Simulation summary

Calculations on a freestanding sheet of 1T-TiS$_2$ (2 layers) with LDA (remark: doubtful) yield a work function of 6.04 eV. With MS-B86bl, we obtain for Mg$_4$RhPd$_2$Au (#166) a density of states within about 0.2 eV of the Fermi level of 0.411 states/eV per atom.